Relaxed structures from a DFT study of these cases, among others:
- tricarbonyl(trimethylenemethane)ruthenium adsorbed on a full inhibitor layer of FC6H4NH2 (bound by FC6H4NH2 → C6H5NF* + ½ H2; 2.5 per nm²) on bare Ru(0001)
- the reaction Ru(tmm)(CO)3 → C7H5O3Ru* + H* (by C-H scission; Ru(tmm)(CO)3 = tricarbonyl(trimethylenemethane)ruthenium) at a full inhibitor layer of FC6H4NH2 (bound by FC6H4NH2 → C6H5NF* + ½ H2; 2.5 per nm²) on bare Ru(0001)
- the reaction [C6H5FN]* + Ru(tmm)(CO)3 → [C6H5FN]Ru(tmm)(CO)2* + CO (Ru(tmm)(CO)3 = tricarbonyl(trimethylenemethane)ruthenium) at a full inhibitor layer of FC6H4NH2 (bound by FC6H4NH2 → C6H5NF* + ½ H2; 2.5 per nm²) on bare Ru(0001)
- the reaction Ru(tmm)(CO)3 → Ru(tmm)(CO)2* + CO* (Ru(tmm)(CO)3 = tricarbonyl(trimethylenemethane)ruthenium) at a full inhibitor layer of FC6H4NH2 (bound by FC6H4NH2 → C6H5NF* + ½ H2; 2.5 per nm²) on bare Ru(0001)
- tricarbonyl(trimethylenemethane)ruthenium adsorbed on a full inhibitor layer of FC6H4NH2 (bound by FC6H4NH2 → C6H5NF* + ½ H2; 2.5 per nm²), less one molecule per cell, on bare Ru(0001)
- the reaction Ru(tmm)(CO)3 → Ru(tmm)(CO)2* + CO* (Ru(tmm)(CO)3 = tricarbonyl(trimethylenemethane)ruthenium) at a full inhibitor layer of FC6H4NH2 (bound by FC6H4NH2 → C6H5NF* + ½ H2; 2.5 per nm²), less one molecule per cell, on bare Ru(0001)
- the reaction Ru(tmm)(CO)3 → C7H5O3Ru* + H* (by C-H scission; Ru(tmm)(CO)3 = tricarbonyl(trimethylenemethane)ruthenium) at a full inhibitor layer of FC6H4NH2 (bound by FC6H4NH2 → C6H5NF* + ½ H2; 2.5 per nm²), less one molecule per cell, on bare Ru(0001)
- the reaction Ru(tmm)(CO)3 → Ru(tmm)(CO)3* (between the inhibitors; Ru(tmm)(CO)3 = tricarbonyl(trimethylenemethane)ruthenium) at a full inhibitor layer of FC6H4NH2 (bound by FC6H4NH2 → C6H5NF* + ½ H2; 2.5 per nm²), less one molecule per cell, on bare Ru(0001)

They can include metastable forms and reference structures, such as a clean host or a free molecule. Learned potentials proposed many of the starting structures, and made any amorphous part.

A slab (C25F3H21N3O3Ru101), relaxed in r2SCAN+rVV10 with the first 50 atoms held:
156
Lattice="13.485 0 0 -6.7425 11.6784 0 0 0 27.5" pbc="T T F"
Ru 0 1.557 6
Ru 2.697 1.557 6
Ru 5.394 1.557 6
Ru 8.091 1.557 6
Ru 10.788 1.557 6
Ru -1.349 3.893 6
Ru 1.348 3.893 6
Ru 4.045 3.893 6
Ru 6.742 3.893 6
Ru 9.439 3.893 6
Ru -2.697 6.229 6
Ru 0 6.229 6
Ru 2.697 6.229 6
Ru 5.394 6.229 6
Ru 8.091 6.229 6
Ru -4.046 8.564 6
Ru -1.349 8.564 6
Ru 1.348 8.564 6
Ru 4.045 8.564 6
Ru 6.742 8.564 6
Ru -5.394 10.9 6
Ru -2.697 10.9 6
Ru 0 10.9 6
Ru 2.697 10.9 6
Ru 5.394 10.9 6
Ru 1.348 0.779 8.126
Ru 4.045 0.779 8.126
Ru 6.742 0.779 8.126
Ru 9.439 0.779 8.126
Ru 12.136 0.779 8.126
Ru 0 3.114 8.126
Ru 2.697 3.114 8.126
Ru 5.394 3.114 8.126
Ru 8.091 3.114 8.126
Ru 10.788 3.114 8.126
Ru -1.349 5.45 8.126
Ru 1.348 5.45 8.126
Ru 4.045 5.45 8.126
Ru 6.742 5.45 8.126
Ru 9.439 5.45 8.126
Ru -2.697 7.786 8.126
Ru 0 7.786 8.126
Ru 2.697 7.786 8.126
Ru 5.394 7.786 8.126
Ru 8.091 7.786 8.126
Ru -4.046 10.121 8.126
Ru -1.349 10.121 8.126
Ru 1.348 10.121 8.126
Ru 4.045 10.121 8.126
Ru 6.742 10.121 8.126
Ru 10.791 1.551 10.245
Ru -1.346 3.893 10.233
Ru 9.441 3.887 10.229
Ru -2.693 6.225 10.249
Ru 2.699 6.231 10.242
Ru 8.094 6.221 10.244
Ru -4.047 8.563 10.239
Ru 1.345 8.569 10.227
Ru -5.399 10.898 10.245
Ru -2.699 10.899 10.234
Ru -0.007 1.563 10.252
Ru 2.697 1.557 10.259
Ru 5.396 1.551 10.261
Ru 8.095 1.558 10.264
Ru 1.363 3.901 10.255
Ru 4.042 3.893 10.257
Ru 6.749 3.895 10.275
Ru 0.006 6.232 10.254
Ru 5.393 6.225 10.264
Ru -1.351 8.567 10.254
Ru 4.045 8.566 10.252
Ru 6.749 8.567 10.256
Ru -0.01 10.906 10.255
Ru 2.694 10.894 10.257
Ru 5.395 10.899 10.257
Ru 1.338 0.796 12.262
Ru 4.047 0.786 12.35
Ru 6.788 0.783 12.349
Ru 9.431 0.761 12.271
Ru 12.172 0.784 12.317
Ru -0.009 3.102 12.262
Ru 5.391 3.109 12.291
Ru 10.821 3.115 12.339
Ru -1.37 5.475 12.28
Ru 6.735 5.485 12.334
Ru 9.48 5.519 12.343
Ru -2.66 7.796 12.278
Ru -0.003 7.758 12.281
Ru 2.68 7.811 12.336
Ru 5.414 7.773 12.268
Ru 8.087 7.793 12.272
Ru -4.053 10.096 12.336
Ru 1.365 10.118 12.267
Ru 4.023 10.145 12.32
Ru 6.735 10.088 12.318
Ru 2.666 3.068 12.351
Ru 8.089 3.114 12.363
Ru 1.265 5.448 12.371
Ru 4.06 5.455 12.396
Ru -1.304 10.052 12.378
C 10.497 4.969 14.325
C 1.3 6.582 14.342
C 5.396 10.829 14.267
C 9.282 2.797 14.448
C 10.543 3.512 14.378
C 8.019 4.939 14.435
C 3.796 6.438 14.438
C 2.591 7.268 14.367
C -2.288 9.49 14.356
C -3.563 10.2 14.374
C -3.527 11.653 14.414
C 4.447 0.691 14.467
N 6.851 0.673 14.499
N 2.398 3.015 14.494
C 8.036 3.489 14.498
C 2.408 4.368 14.457
C 3.706 5.019 14.491
C 1.204 5.163 14.497
N 6.857 5.65 14.456
C 9.258 5.678 14.456
C -1.052 10.191 14.505
C -1.044 11.637 14.459
H 5.706 8.671 14.642
C 6.184 9.644 14.637
H 7.627 0.045 14.712
C 12.759 0.414 14.69
H 0.354 0.486 14.671
H 12.191 1.337 14.734
H 1.444 2.69 14.666
H -2.075 5.474 14.653
H 0.45 7.191 14.663
H -2.333 8.448 14.682
H 7.263 9.676 14.718
H 3.46 9.796 14.73
C 3.985 10.741 14.672
H 3.398 11.651 14.678
H 2.342 0.472 14.818
H 6.107 5.048 14.784
H 9.223 6.691 14.844
H 4.444 1.693 14.881
H 9.314 1.791 14.851
H 7.177 2.962 14.901
H 0.297 4.699 14.875
H 4.681 6.906 14.857
H -0.168 9.689 14.89
H 4.48 4.415 14.955
F 11.503 3.065 15.306
F -4.429 9.643 15.335
F 2.582 8.267 15.372
Ru 5.405 10.808 16.423
C 11.22 0.456 17.431
C 4.729 9.314 17.414
C 7.031 10.946 17.419
O 10.644 1.251 18.017
O 4.343 8.415 18.002
O -5.48 11.041 18.009

A slab (C25F3H21N3O3Ru101), relaxed in r2SCAN+rVV10 with the first 50 atoms held:
156
Lattice="13.485 0 0 -6.7425 11.6784 0 0 0 27.5" pbc="T T F"
Ru 0 1.557 6
Ru 2.697 1.557 6
Ru 5.394 1.557 6
Ru 8.091 1.557 6
Ru 10.788 1.557 6
Ru -1.349 3.893 6
Ru 1.348 3.893 6
Ru 4.045 3.893 6
Ru 6.742 3.893 6
Ru 9.439 3.893 6
Ru -2.697 6.229 6
Ru 0 6.229 6
Ru 2.697 6.229 6
Ru 5.394 6.229 6
Ru 8.091 6.229 6
Ru -4.046 8.564 6
Ru -1.349 8.564 6
Ru 1.348 8.564 6
Ru 4.045 8.564 6
Ru 6.742 8.564 6
Ru -5.394 10.9 6
Ru -2.697 10.9 6
Ru 0 10.9 6
Ru 2.697 10.9 6
Ru 5.394 10.9 6
Ru 1.348 0.779 8.126
Ru 4.045 0.779 8.126
Ru 6.742 0.779 8.126
Ru 9.439 0.779 8.126
Ru 12.136 0.779 8.126
Ru 0 3.114 8.126
Ru 2.697 3.114 8.126
Ru 5.394 3.114 8.126
Ru 8.091 3.114 8.126
Ru 10.788 3.114 8.126
Ru -1.349 5.45 8.126
Ru 1.348 5.45 8.126
Ru 4.045 5.45 8.126
Ru 6.742 5.45 8.126
Ru 9.439 5.45 8.126
Ru -2.697 7.786 8.126
Ru 0 7.786 8.126
Ru 2.697 7.786 8.126
Ru 5.394 7.786 8.126
Ru 8.091 7.786 8.126
Ru -4.046 10.121 8.126
Ru -1.349 10.121 8.126
Ru 1.348 10.121 8.126
Ru 4.045 10.121 8.126
Ru 6.742 10.121 8.126
Ru -1.351 3.885 10.231
Ru 9.444 3.894 10.234
Ru -2.694 6.226 10.234
Ru -0.006 6.229 10.246
Ru 2.691 6.226 10.227
Ru -1.36 8.571 10.239
Ru 1.348 8.556 10.243
Ru 4.045 8.557 10.222
Ru -5.394 10.899 10.214
Ru -0.011 10.903 10.239
Ru 2.696 10.904 10.23
Ru 5.416 10.892 10.245
Ru 10.785 1.546 10.259
Ru -0.015 1.561 10.258
Ru 2.696 1.57 10.258
Ru 5.398 1.555 10.253
Ru 8.096 1.562 10.258
Ru 1.351 3.893 10.256
Ru 4.036 3.901 10.258
Ru 6.751 3.898 10.254
Ru 5.398 6.246 10.287
Ru 8.095 6.226 10.258
Ru -4.046 8.567 10.25
Ru 6.722 8.581 10.254
Ru -2.688 10.894 10.268
Ru 1.367 10.089 12.234
Ru 6.707 0.74 12.33
Ru 9.428 0.741 12.299
Ru 1.335 0.788 12.293
Ru 4.045 0.794 12.291
Ru 12.146 0.793 12.304
Ru -0.028 3.089 12.27
Ru 2.691 3.1 12.341
Ru 5.412 3.099 12.271
Ru 8.099 3.076 12.304
Ru 4.041 5.437 12.32
Ru -1.39 5.451 12.266
Ru -2.666 7.838 12.272
Ru -0.048 7.776 12.289
Ru 8.12 7.788 12.304
Ru -4.014 10.093 12.289
Ru 10.792 3.082 12.435
Ru 6.736 5.401 12.355
Ru 1.252 5.464 12.361
Ru 9.476 5.493 12.362
Ru 2.691 7.769 12.359
Ru 5.382 7.819 12.387
Ru -1.301 10.132 12.366
Ru 4.053 10.1 12.376
Ru 6.819 10.197 12.499
C 6.627 8.547 13.792
N -0.483 11.207 14.035
H 1.699 0.518 14.106
C 3.503 10.856 14.074
C -5.485 11.122 14.134
C 8.452 3.12 14.448
C 8.125 4.531 14.433
C 2.501 4.609 14.428
N 6.84 5.001 14.438
C -2.934 5.109 14.418
C 3.684 5.447 14.449
C 1.062 6.632 14.356
C 2.235 7.483 14.426
O 7.591 8.017 14.399
H -4.592 10.498 14.385
H 0.354 10.774 14.426
H 4.535 1.564 14.49
C 9.86 2.729 14.512
N 2.659 3.255 14.461
C 10.881 3.705 14.487
C 1.191 5.214 14.488
C 9.185 5.516 14.483
C 3.522 6.879 14.494
O 2.554 11.469 14.538
H 6.215 4.214 14.637
H 12.718 1.222 14.673
H 1.769 2.819 14.713
H 0.121 7.103 14.654
Ru 5.304 10.135 14.742
H -2.172 5.81 14.756
H 8.923 6.497 14.847
H 10.103 1.769 14.947
H 7.733 2.444 14.905
H 0.363 4.617 14.851
H 4.332 7.463 14.908
H 4.548 5.05 14.966
C -1.432 11.306 15.075
C 4.43 0.707 15.164
F -1.437 3.425 15.18
F 2.025 8.639 15.151
C -6.393 11.154 15.318
C 12.752 0.41 15.399
H -0.816 9.451 15.969
C -1.501 10.29 16.04
C 3.49 0.771 16.191
H 7.699 9.266 16.187
H 2.838 1.628 16.287
C 4.385 9.708 16.31
C 7.021 10.104 16.254
H 12.353 0.665 16.375
C -2.437 10.342 17.058
C -3.304 11.424 17.111
H 6.606 10.317 17.231
O 3.838 9.458 17.291
H -2.502 9.563 17.807
F -4.209 11.482 18.109

A slab (C25F3H21N3O3Ru101), relaxed in r2SCAN+rVV10 with the first 50 atoms held:
156
Lattice="13.485 0 0 -6.7425 11.6784 0 0 0 27.5" pbc="T T F"
Ru 0 1.557 6
Ru 2.697 1.557 6
Ru 5.394 1.557 6
Ru 8.091 1.557 6
Ru 10.788 1.557 6
Ru -1.349 3.893 6
Ru 1.348 3.893 6
Ru 4.045 3.893 6
Ru 6.742 3.893 6
Ru 9.439 3.893 6
Ru -2.697 6.229 6
Ru 0 6.229 6
Ru 2.697 6.229 6
Ru 5.394 6.229 6
Ru 8.091 6.229 6
Ru -4.046 8.564 6
Ru -1.349 8.564 6
Ru 1.348 8.564 6
Ru 4.045 8.564 6
Ru 6.742 8.564 6
Ru -5.394 10.9 6
Ru -2.697 10.9 6
Ru 0 10.9 6
Ru 2.697 10.9 6
Ru 5.394 10.9 6
Ru 1.348 0.779 8.126
Ru 4.045 0.779 8.126
Ru 6.742 0.779 8.126
Ru 9.439 0.779 8.126
Ru 12.136 0.779 8.126
Ru 0 3.114 8.126
Ru 2.697 3.114 8.126
Ru 5.394 3.114 8.126
Ru 8.091 3.114 8.126
Ru 10.788 3.114 8.126
Ru -1.349 5.45 8.126
Ru 1.348 5.45 8.126
Ru 4.045 5.45 8.126
Ru 6.742 5.45 8.126
Ru 9.439 5.45 8.126
Ru -2.697 7.786 8.126
Ru 0 7.786 8.126
Ru 2.697 7.786 8.126
Ru 5.394 7.786 8.126
Ru 8.091 7.786 8.126
Ru -4.046 10.121 8.126
Ru -1.349 10.121 8.126
Ru 1.348 10.121 8.126
Ru 4.045 10.121 8.126
Ru 6.742 10.121 8.126
Ru 5.391 1.537 10.245
Ru 8.091 1.556 10.25
Ru -1.349 3.878 10.231
Ru 4.041 3.898 10.242
Ru 6.761 3.901 10.25
Ru 9.448 3.902 10.238
Ru -2.697 6.23 10.234
Ru 0.001 6.228 10.239
Ru 2.685 6.226 10.223
Ru 5.394 6.226 10.247
Ru 8.09 6.231 10.247
Ru -4.05 8.56 10.247
Ru -1.352 8.562 10.242
Ru 1.35 8.568 10.239
Ru 6.747 8.57 10.245
Ru -5.397 10.908 10.228
Ru -2.691 10.89 10.221
Ru 2.713 10.889 10.248
Ru 5.4 10.91 10.239
Ru -0.014 1.553 10.286
Ru 2.687 1.563 10.256
Ru 10.788 1.556 10.264
Ru 1.356 3.891 10.26
Ru 4.052 8.554 10.254
Ru 0 10.897 10.255
Ru -1.374 5.451 12.249
Ru 9.418 0.742 12.302
Ru 1.364 0.757 12.346
Ru 4.039 0.773 12.287
Ru 6.732 0.796 12.312
Ru -0.015 3.145 12.326
Ru 2.738 3.13 12.333
Ru 5.399 3.101 12.259
Ru 8.119 3.098 12.287
Ru 6.716 5.406 12.327
Ru 4.041 5.46 12.281
Ru -2.671 7.795 12.268
Ru 0.007 7.753 12.268
Ru 5.433 7.772 12.292
Ru 8.073 7.801 12.29
Ru 1.377 10.105 12.272
Ru 12.151 0.801 12.448
Ru 10.771 3.138 12.43
Ru 1.273 5.456 12.365
Ru 9.483 5.516 12.375
Ru 2.698 7.779 12.374
Ru -1.311 10.046 12.374
Ru -4.042 10.126 12.363
Ru 4.071 10.119 12.369
Ru 6.757 10.143 12.369
C 0.027 1.546 13.741
C 6.307 9.12 14.021
C 3.572 11.074 14.046
C 4.091 0.508 14.41
N 6.486 0.839 14.409
C 8.439 3.209 14.429
N 2.921 3.382 14.423
C 8.041 4.597 14.411
C 2.656 4.723 14.414
N 6.734 4.986 14.406
C 10.417 5.308 14.43
C 3.757 5.664 14.402
C 1.033 6.617 14.402
C 3.467 7.091 14.45
C 2.133 7.558 14.445
O 6.571 7.96 14.352
C -2.21 9.338 14.387
C -3.565 9.861 14.425
C -3.777 11.272 14.44
O 2.503 11.581 14.419
C -1.309 11.65 14.41
C 9.856 2.886 14.524
C 10.815 3.916 14.509
C 1.295 5.21 14.497
C 9.032 5.648 14.469
C -1.092 10.223 14.498
H 6.148 4.165 14.588
H 7.327 0.372 14.745
H 0.067 6.987 14.746
H -2.097 8.311 14.733
Ru 5.419 10.769 14.673
H 3.969 1.498 14.837
H 2.112 2.869 14.782
H -2.34 6.028 14.791
H 8.703 6.619 14.822
H -4.721 11.624 14.839
O 0.361 1.901 14.852
H 7.723 2.512 14.853
H 0.532 4.538 14.872
H 4.668 5.36 14.898
H 4.222 7.751 14.855
H -0.14 9.867 14.879
H 10.149 1.942 14.957
F 1.856 8.732 15.118
F -1.516 3.72 15.22
F -4.426 9.069 15.155
H 0.642 0.173 16.447
C 11.504 0.358 16.415
H 12.015 1.314 16.405
C 6.868 10.902 16.396
C 4.818 9.637 16.478
H 7.46 10.002 16.493
H 10.431 0.364 16.559
H 5.364 8.708 16.597
H 3.743 9.586 16.602
C 5.492 10.866 16.754

A slab (C25F3H21N3O3Ru101), relaxed in r2SCAN+rVV10 with the first 50 atoms held:
156
Lattice="13.485 0 0 -6.7425 11.6784 0 0 0 27.5" pbc="T T F"
Ru 0 1.557 6
Ru 2.697 1.557 6
Ru 5.394 1.557 6
Ru 8.091 1.557 6
Ru 10.788 1.557 6
Ru -1.349 3.893 6
Ru 1.348 3.893 6
Ru 4.045 3.893 6
Ru 6.742 3.893 6
Ru 9.439 3.893 6
Ru -2.697 6.229 6
Ru 0 6.229 6
Ru 2.697 6.229 6
Ru 5.394 6.229 6
Ru 8.091 6.229 6
Ru -4.046 8.564 6
Ru -1.349 8.564 6
Ru 1.348 8.564 6
Ru 4.045 8.564 6
Ru 6.742 8.564 6
Ru -5.394 10.9 6
Ru -2.697 10.9 6
Ru 0 10.9 6
Ru 2.697 10.9 6
Ru 5.394 10.9 6
Ru 1.348 0.779 8.126
Ru 4.045 0.779 8.126
Ru 6.742 0.779 8.126
Ru 9.439 0.779 8.126
Ru 12.136 0.779 8.126
Ru 0 3.114 8.126
Ru 2.697 3.114 8.126
Ru 5.394 3.114 8.126
Ru 8.091 3.114 8.126
Ru 10.788 3.114 8.126
Ru -1.349 5.45 8.126
Ru 1.348 5.45 8.126
Ru 4.045 5.45 8.126
Ru 6.742 5.45 8.126
Ru 9.439 5.45 8.126
Ru -2.697 7.786 8.126
Ru 0 7.786 8.126
Ru 2.697 7.786 8.126
Ru 5.394 7.786 8.126
Ru 8.091 7.786 8.126
Ru -4.046 10.121 8.126
Ru -1.349 10.121 8.126
Ru 1.348 10.121 8.126
Ru 4.045 10.121 8.126
Ru 6.742 10.121 8.126
Ru -0.017 1.564 10.245
Ru 5.404 1.559 10.249
Ru -1.353 3.887 10.23
Ru 9.446 3.893 10.235
Ru -2.694 6.227 10.238
Ru -0.003 6.231 10.247
Ru 2.691 6.227 10.224
Ru -1.36 8.57 10.238
Ru 1.346 8.557 10.241
Ru 4.043 8.557 10.217
Ru 6.729 8.571 10.245
Ru -5.39 10.913 10.206
Ru -0.011 10.901 10.241
Ru 2.697 10.901 10.232
Ru 5.408 10.9 10.237
Ru 2.701 1.568 10.256
Ru 8.098 1.561 10.256
Ru 10.782 1.55 10.256
Ru 1.353 3.889 10.264
Ru 4.037 3.895 10.255
Ru 6.753 3.898 10.254
Ru 5.397 6.24 10.281
Ru 8.095 6.223 10.254
Ru -4.043 8.564 10.254
Ru -2.687 10.891 10.271
Ru 1.365 10.091 12.236
Ru 6.71 0.742 12.329
Ru 9.431 0.74 12.3
Ru 1.316 0.77 12.341
Ru 4.088 0.772 12.306
Ru 12.147 0.783 12.31
Ru -0.022 3.077 12.272
Ru 5.422 3.1 12.273
Ru 8.106 3.073 12.304
Ru 4.039 5.445 12.311
Ru -1.385 5.451 12.266
Ru 1.264 5.456 12.348
Ru -2.662 7.838 12.272
Ru -0.049 7.777 12.298
Ru 8.109 7.778 12.302
Ru -4.032 10.104 12.314
Ru 2.704 3.139 12.398
Ru 10.798 3.086 12.437
Ru 6.734 5.402 12.354
Ru 9.48 5.493 12.363
Ru 2.706 7.779 12.371
Ru 5.372 7.81 12.366
Ru -1.293 10.132 12.367
Ru 4.056 10.101 12.37
Ru 6.786 10.163 12.407
H 2.628 1.498 13.242
C 6.562 8.563 13.81
C -5.482 11.099 13.86
N -0.457 11.204 14.035
H -4.525 10.493 14.141
C 3.588 10.924 14.075
C 8.468 3.126 14.448
C 8.122 4.533 14.43
N 6.833 4.992 14.434
C -2.943 5.145 14.419
C 3.701 5.609 14.443
C 1.036 6.722 14.351
C 2.187 7.593 14.444
O 7.534 8.002 14.374
H 0.383 10.771 14.422
C 9.883 2.756 14.518
N 2.74 3.4 14.521
C 10.89 3.745 14.486
C 2.541 4.743 14.458
C 1.21 5.306 14.484
C 9.17 5.532 14.481
C 3.488 7.041 14.496
O 2.628 11.529 14.533
H -0.587 1.362 14.561
H 4.662 1.617 14.574
H 6.206 4.208 14.637
H 0.08 7.161 14.652
Ru 5.419 10.261 14.709
H 1.873 2.934 14.795
H -2.193 5.857 14.759
H 8.894 6.509 14.846
H 7.759 2.442 14.908
H 0.399 4.691 14.857
H 4.279 7.651 14.908
H 10.139 1.802 14.957
H 4.581 5.245 14.956
F 1.947 8.775 15.111
C -6.215 11.265 15.137
C -1.398 11.311 15.087
C 4.517 0.749 15.218
F -1.422 3.483 15.173
C 12.957 0.549 15.282
H -0.867 9.4 15.911
H 7.868 9.383 16.036
C -1.514 10.264 16.012
C 7.226 10.249 16.119
C 3.568 0.812 16.236
H 12.629 0.808 16.282
C 4.538 9.844 16.305
H 2.947 1.688 16.355
C -2.449 10.321 17.031
H 6.885 10.508 17.113
C -3.271 11.436 17.119
O 3.999 9.571 17.285
H -2.55 9.521 17.753
F -4.178 11.494 18.114

A slab (C25F3H21N3O3Ru101), relaxed in r2SCAN+rVV10 with the first 50 atoms held:
156
Lattice="13.485 0 0 -6.7425 11.6784 0 0 0 27.5" pbc="T T F"
Ru 0 1.557 6
Ru 2.697 1.557 6
Ru 5.394 1.557 6
Ru 8.091 1.557 6
Ru 10.788 1.557 6
Ru -1.349 3.893 6
Ru 1.348 3.893 6
Ru 4.045 3.893 6
Ru 6.742 3.893 6
Ru 9.439 3.893 6
Ru -2.697 6.229 6
Ru 0 6.229 6
Ru 2.697 6.229 6
Ru 5.394 6.229 6
Ru 8.091 6.229 6
Ru -4.046 8.564 6
Ru -1.349 8.564 6
Ru 1.348 8.564 6
Ru 4.045 8.564 6
Ru 6.742 8.564 6
Ru -5.394 10.9 6
Ru -2.697 10.9 6
Ru 0 10.9 6
Ru 2.697 10.9 6
Ru 5.394 10.9 6
Ru 1.348 0.779 8.126
Ru 4.045 0.779 8.126
Ru 6.742 0.779 8.126
Ru 9.439 0.779 8.126
Ru 12.136 0.779 8.126
Ru 0 3.114 8.126
Ru 2.697 3.114 8.126
Ru 5.394 3.114 8.126
Ru 8.091 3.114 8.126
Ru 10.788 3.114 8.126
Ru -1.349 5.45 8.126
Ru 1.348 5.45 8.126
Ru 4.045 5.45 8.126
Ru 6.742 5.45 8.126
Ru 9.439 5.45 8.126
Ru -2.697 7.786 8.126
Ru 0 7.786 8.126
Ru 2.697 7.786 8.126
Ru 5.394 7.786 8.126
Ru 8.091 7.786 8.126
Ru -4.046 10.121 8.126
Ru -1.349 10.121 8.126
Ru 1.348 10.121 8.126
Ru 4.045 10.121 8.126
Ru 6.742 10.121 8.126
Ru 10.783 1.541 10.242
Ru 2.698 1.562 10.249
Ru -1.355 3.895 10.226
Ru 1.352 3.895 10.241
Ru 6.747 3.89 10.248
Ru 9.442 3.896 10.224
Ru -2.694 6.23 10.239
Ru -0.003 6.228 10.245
Ru 2.694 6.233 10.233
Ru -1.358 8.573 10.247
Ru 1.353 8.558 10.248
Ru 4.042 8.568 10.23
Ru 6.725 8.57 10.245
Ru -5.388 10.912 10.21
Ru -0.014 10.903 10.248
Ru 2.7 10.9 10.237
Ru 5.413 10.893 10.243
Ru -0.008 1.567 10.25
Ru 5.404 1.56 10.259
Ru 8.099 1.554 10.251
Ru 4.037 3.903 10.258
Ru 5.396 6.242 10.286
Ru 8.097 6.215 10.259
Ru -4.036 8.569 10.252
Ru -2.685 10.895 10.276
Ru 1.367 10.104 12.242
Ru 6.725 0.735 12.337
Ru 4.046 0.791 12.298
Ru 9.461 0.753 12.279
Ru 12.123 0.781 12.3
Ru -0.026 3.119 12.273
Ru 2.69 3.084 12.326
Ru 5.405 3.102 12.282
Ru 8.079 3.082 12.29
Ru 4.036 5.437 12.329
Ru 6.736 5.404 12.333
Ru -1.38 5.454 12.271
Ru -2.661 7.839 12.279
Ru -0.046 7.773 12.288
Ru 2.682 7.775 12.35
Ru 8.125 7.77 12.287
Ru -4.033 10.113 12.319
Ru 1.361 0.775 12.369
Ru 10.786 3.083 12.388
Ru 1.26 5.464 12.372
Ru 9.488 5.491 12.364
Ru 5.38 7.806 12.384
Ru -1.293 10.128 12.379
Ru 6.777 10.142 12.405
Ru 4.043 10.13 12.451
H 0.149 1.653 13.322
C 6.626 8.482 13.805
C -5.46 11.092 13.872
N -0.42 11.197 14.035
H -4.5 10.466 14.13
C 3.55 10.698 14.243
O 7.62 7.91 14.349
H 4.476 1.458 14.446
C 9.673 2.672 14.445
C 8.316 3.2 14.414
C 2.534 4.486 14.44
C 8.122 4.637 14.418
C 10.59 4.978 14.403
N 6.848 5.13 14.425
C 1.168 6.557 14.364
C 2.376 7.371 14.421
H 0.434 10.786 14.419
N 2.661 3.137 14.451
C 10.794 3.55 14.457
C 1.241 5.136 14.498
C 3.743 5.281 14.468
C 9.273 5.517 14.499
C 3.643 6.702 14.504
H 1.768 2.696 14.673
H -2.058 5.6 14.725
H 0.25 7.069 14.667
H 12.661 1.141 14.801
H 6.862 6.09 14.772
Ru 5.497 10.025 14.753
H 9.818 1.678 14.851
H 7.536 2.607 14.882
H 0.395 4.563 14.865
H 4.641 4.812 14.858
H 9.133 6.521 14.87
H 4.471 7.271 14.902
O 2.674 11.199 14.888
C 4.432 0.611 15.143
C -1.351 11.278 15.091
F -1.584 3.172 15.194
F 2.223 8.477 15.235
C -6.196 11.141 15.163
C 12.897 0.303 15.439
H 8.065 9.273 15.953
H -0.573 9.527 16.066
C 7.356 10.075 16.094
C -1.324 10.309 16.104
C 3.496 0.646 16.17
H 2.773 1.446 16.231
C 4.714 9.462 16.353
H 12.639 0.456 16.481
C -2.25 10.338 17.133
H 7.037 10.264 17.11
C -3.203 11.346 17.142
O 4.266 9.092 17.347
H -2.241 9.599 17.924
F -4.1 11.38 18.148
